First-principles data

r2SCAN+rVV10 gives CsTlF2 (C2/c) an E_form of -2.4 eV per atom.